r²SCAN predicts that the (001) surface of Pd5AuIn6 (P2/m) (14.0 Å film) has a DOS near E<sub>F</sub> (about ±0.2 eV) of 0.327 states/eV per atom.
WC gives the (11-20) surface of Co2AgAl4 (R3m) (5.6 Å film) a DOS near E<sub>F</sub> (about ±0.2 eV) of 0.803 states/eV per atom, a spin polarization around the Fermi energy of -39.18 % and a maximum site-projected spin moment of 1.497 μB.